First-principles data

r2SCAN meta-GGA run on ZrSiP2N6 in C2/c finished: K_0 = 248 GPa
r2SCAN meta-GGA run on Li2ScNbSn2 in P-3m1 finished: K_0 = 80 GPa
r2SCAN meta-GGA run on Gd4LaN5 in R-3m finished: K_0 = 152 GPa
r2SCAN meta-GGA run on PbPtTe in P213 finished: K_0 = 91 GPa
DFT (PBE) run on GaLiO2 in I41/amd finished: K_0 = 124 GPa
r²SCAN+rVV10 run on Tl2C15F2 in P1 finished: K_0 = 103 GPa
r2SCAN meta-GGA run on MoNaRbO4 in P3 finished: K_0 = 30 GPa
r2SCAN meta-GGA run on InZnLu in P63mc finished: K_0 = 75 GPa
r2SCAN meta-GGA run on BaReN2 in P4/mmm finished: K_0 = 142 GPa
DFT (PBE) run on RbRhO2 in R-3m finished: K_0 = 111 GPa
r2SCAN meta-GGA run on Ru3LuSi2 in P6/mmm, spin-restricted finished: K_0 = 203 GPa
r2SCAN meta-GGA run on ZnAuNb in P-6m2 finished: K_0 = 168 GPa
r2SCAN meta-GGA run on Nb2K2O5F in P4/mmm finished: K_0 = 175 GPa
r2SCAN meta-GGA run on shandite-type Sn2Ni3S2 finished: K_0 = 82 GPa
r2SCAN meta-GGA run on In2Ti3TeO12 in P2 finished: K_0 = 176 GPa
r2SCAN meta-GGA run on ReCr5B4 in Amm2 finished: K_0 = 300 GPa